DFT results

Q: What does r2SCAN give for Al1 Ga2 Ni1 Pt2 Zr3 (space group #38)?
A: The 4s orbital population per Ga atom (occupied states) is 1.2, the centre of gravity of the occupied Ga 4s states with respect to the Fermi energy is -7.06 eV, the 4p orbital population per Ga atom (occupied states) is 2.5, the centre of gravity of the occupied Ga 4p states with respect to the Fermi energy is -3.20 eV, the 3p orbital population per Al atom (occupied states) is 2.4 and the centre of gravity of the occupied Al 3p states with respect to the Fermi energy is -3.28 eV.

Task: estimate the r2SCAN result for Ir2 Si2 Zr1 (space group #129).
Answer: 4d orbital population per Zr atom (occupied states) 3.0, centre of gravity of the occupied Zr 4d states with respect to the Fermi energy -2.45 eV, 5d orbital population per Ir atom (occupied states) 8.1, centre of gravity of the occupied Ir 5d states with respect to the Fermi energy -3.78 eV, 3p orbital population per Si atom (occupied states) 2.8 and centre of gravity of the occupied Si 3p states with respect to the Fermi energy -4.63 eV

Task: estimate the r2SCAN result for Cr3 Pb1 S5 (space group #12).
Answer: 6s orbital population per Pb atom (occupied states) 1.9, centre of gravity of the occupied Pb 6s states with respect to the Fermi energy -8.53 eV, 6p orbital population per Pb atom (occupied states) 1.8, 3d orbital population per Cr atom (occupied states) 4.7, centre of gravity of the occupied Cr 3d states with respect to the Fermi energy -3.32 eV and 3p orbital population per S atom (occupied states) 4.7

Task: estimate the r2SCAN result for YBiO4 (space group P2/c).
Answer: 2p orbital population per O atom (occupied states) 4.9 and occupied O 2p band centre relative to the VBM -1.88 eV

Q: What does r2SCAN give for yttrium oxyorthogermanate (space group #62)?
A: The 4d orbital population per Y atom (occupied states) is 1.1, the occupied Y 4d band centre relative to the VBM is -2.42 eV, the 4s orbital population per Ge atom (occupied states) is 0.6, the occupied Ge 4s band centre relative to the VBM is -7.04 eV, the 4p orbital population per Ge atom (occupied states) is 1.0 and the occupied Ge 4p band centre relative to the VBM is -4.09 eV.

Task: estimate the r2SCAN result for Bi1 Gd1 O6 Sr2 (space group #14).
Answer: 6p orbital population per Bi atom (occupied states) 1.1, occupied Bi 6p band centre relative to the VBM -3.60 eV, 2p orbital population per O atom (occupied states) 5.1 and occupied O 2p band centre relative to the VBM -1.46 eV

Task: estimate the r2SCAN result for Ca2 In1 Rh3 (space group #166).
Answer: 4d orbital population per Rh atom (occupied states) 8.6, centre of gravity of the occupied Rh 4d states with respect to the Fermi energy -1.93 eV, 5s orbital population per In atom (occupied states) 1.3, centre of gravity of the occupied In 5s states with respect to the Fermi energy -6.38 eV, 5p orbital population per In atom (occupied states) 2.4 and centre of gravity of the occupied In 5p states with respect to the Fermi energy -2.78 eV

Task: estimate the r2SCAN result for Rh2 Si1 Sn1 (space group #59).
Answer: 4d orbital population per Rh atom (occupied states) 8.4, centre of gravity of the occupied Rh 4d states with respect to the Fermi energy -3.11 eV, 5s orbital population per Sn atom (occupied states) 1.4, centre of gravity of the occupied Sn 5s states with respect to the Fermi energy -7.69 eV, 5p orbital population per Sn atom (occupied states) 2.4 and centre of gravity of the occupied Sn 5p states with respect to the Fermi energy -3.51 eV

Task: estimate the r2SCAN result for Li2 Pb1 Se4 Si1 (space group #8).
Answer: 6s orbital population per Pb atom (occupied states) 1.9, occupied Pb 6s band centre relative to the VBM -7.39 eV, 6p orbital population per Pb atom (occupied states) 1.5, 3p orbital population per Si atom (occupied states) 2.3, 4p orbital population per Se atom (occupied states) 4.8 and occupied Se 4p band centre relative to the VBM -2.05 eV

Q: What does r2SCAN give for Rh2 V1 Zn1 (space group #225)?
A: The 3d orbital population per V atom (occupied states) is 3.8, the centre of gravity of the occupied V 3d states with respect to the Fermi energy is -2.64 eV, the 4d orbital population per Rh atom (occupied states) is 8.4, the centre of gravity of the occupied Rh 4d states with respect to the Fermi energy is -3.25 eV, the 3d orbital population per Zn atom (occupied states) is 10 and the centre of gravity of the occupied Zn 3d states with respect to the Fermi energy is -7.45 eV.

Task: estimate the r2SCAN+U result for inverse weberite MnGaF5·2H2O.
Answer: 2p orbital population per O atom (occupied states) 5.1, occupied O 2p band centre relative to the VBM -4.62 eV, 1s orbital population per H atom (occupied states) 0.3, occupied H 1s band centre relative to the VBM -7.68 eV, 2p orbital population per F atom (occupied states) 5.6 and occupied F 2p band centre relative to the VBM -4.27 eV

Q: What does r2SCAN+rVV10 give for C24H18Cl2N4O2 (space group #2)?
A: The 2p orbital population per N atom (occupied states) is 3.4, the occupied N 2p band centre relative to the VBM is -5.03 eV, the 3p orbital population per Cl atom (occupied states) is 5.7 and the occupied Cl 3p band centre relative to the VBM is -0.55 eV.

Q: What does r2SCAN give for Ca10 O25 V6 (space group #174)?
A: The 3d orbital population per V atom (occupied states) is 3.0, the occupied V 3d band centre relative to the VBM is -4.24 eV, the 2p orbital population per O atom (occupied states) is 5.0 and the occupied O 2p band centre relative to the VBM is -3.06 eV.

Task: estimate the r2SCAN result for Gd3 Nb1 O4 S3 (space group #33).
Answer: 2p orbital population per O atom (occupied states) 4.8, occupied O 2p band centre relative to the VBM -3.50 eV, 3p orbital population per S atom (occupied states) 4.7 and occupied S 3p band centre relative to the VBM -1.61 eV

Q: What does r2SCAN give for Al2 B28 Ca1 (space group #1)?
A: The 3p orbital population per Al atom (occupied states) is 1.3, the occupied Al 3p band centre relative to the VBM is -7.59 eV, the 2p orbital population per B atom (occupied states) is 2.4 and the occupied B 2p band centre relative to the VBM is -4.82 eV.

Task: estimate the r2SCAN result for N2 P1 Sc4 (space group #63).
Answer: 3d orbital population per Sc atom (occupied states) 1.7, centre of gravity of the occupied Sc 3d states with respect to the Fermi energy -2.78 eV, 3p orbital population per P atom (occupied states) 4.1, centre of gravity of the occupied P 3p states with respect to the Fermi energy -3.76 eV, 2p orbital population per N atom (occupied states) 4.2 and centre of gravity of the occupied N 2p states with respect to the Fermi energy -4.07 eV

Task: estimate the r2SCAN+rVV10 result for C5H6N2O2S (space group #2).
Answer: 2p orbital population per C atom (occupied states) 2.9, occupied C 2p band centre relative to the VBM -4.43 eV, 1s orbital population per H atom (occupied states) 0.6, occupied H 1s band centre relative to the VBM -5.82 eV, 2p orbital population per O atom (occupied states) 4.8 and occupied O 2p band centre relative to the VBM -2.73 eV

Task: estimate the r2SCAN+rVV10 result for Cs3K(TeO3)2 (space group P-3m1).
Answer: 5p orbital population per Cs atom (occupied states) 5.9, occupied Cs 5p band centre relative to the VBM -6.57 eV, 3p orbital population per K atom (occupied states) 6.0, occupied K 3p band centre relative to the VBM -11.27 eV, 5s orbital population per Te atom (occupied states) 1.2 and occupied Te 5s band centre relative to the VBM -7.97 eV

Task: estimate the r2SCAN+U result for As1 Mg1 Ni2 O6 (space group #1).
Answer: 3d orbital population per Ni atom (occupied states) 8.1, occupied Ni 3d band centre relative to the VBM -3.12 eV, 4s orbital population per As atom (occupied states) 0.7, occupied As 4s band centre relative to the VBM -9.94 eV, 4p orbital population per As atom (occupied states) 1.1 and occupied As 4p band centre relative to the VBM -6.09 eV

Task: estimate the r2SCAN result for B4 Ir3 Rh3 Y2 (space group #10).
Answer: 4d orbital population per Y atom (occupied states) 2.0, centre of gravity of the occupied Y 4d states with respect to the Fermi energy -3.09 eV, 4d orbital population per Rh atom (occupied states) 8.2, centre of gravity of the occupied Rh 4d states with respect to the Fermi energy -3.30 eV, 5d orbital population per Ir atom (occupied states) 7.8 and centre of gravity of the occupied Ir 5d states with respect to the Fermi energy -3.72 eV

Q: What does r2SCAN give for In1 La1 O4 Sr1 (space group #29)?
A: The 5d orbital population per La atom (occupied states) is 1.2, the occupied La 5d band centre relative to the VBM is -1.97 eV, the 4f orbital population per La atom (occupied states) is 0.2, the occupied La 4f band centre relative to the VBM is -1.21 eV, the 5s orbital population per In atom (occupied states) is 0.5 and the occupied In 5s band centre relative to the VBM is -4.71 eV.

Task: estimate the r2SCAN result for Ni5GaSb (space group P4/mmm).
Answer: 3d orbital population per Ni atom (occupied states) 8.9, centre of gravity of the occupied Ni 3d states with respect to the Fermi energy -1.84 eV, 4s orbital population per Ga atom (occupied states) 1.3, centre of gravity of the occupied Ga 4s states with respect to the Fermi energy -7.72 eV, 4p orbital population per Ga atom (occupied states) 2.6 and centre of gravity of the occupied Ga 4p states with respect to the Fermi energy -4.22 eV

Q: What does r2SCAN give for As4 Hf1 Ni2 Pd2 Ti2 (space group #6)?
A: The 4d orbital population per Pd atom (occupied states) is 9.2, the centre of gravity of the occupied Pd 4d states with respect to the Fermi energy is -3.79 eV, the 4s orbital population per As atom (occupied states) is 1.6, the centre of gravity of the occupied As 4s states with respect to the Fermi energy is -12.19 eV, the 4p orbital population per As atom (occupied states) is 3.8 and the centre of gravity of the occupied As 4p states with respect to the Fermi energy is -4.35 eV.

Task: estimate the r2SCAN result for Ba1 O4 Os1 Rb2 (space group #82).
Answer: 2p orbital population per O atom (occupied states) 5.1 and occupied O 2p band centre relative to the VBM -3.55 eV